With PBE+D3(BJ), we obtain for trigonal Sn3S4Se2 in P-3m1 (P-3m1 ordered phase, 33% dissimilar pairs) an energy relative to the P-3m1 order with 17% unlike pairs of 2.513 meV/atom.
Calculations on Hf3S4Se2 in P3m1 with LDA (VWN) (remark: doubtful: it includes the strain energy of another functional's geometry) yield an energy relative to the P-3m1 order with 17% unlike pairs of -3.799 meV/atom.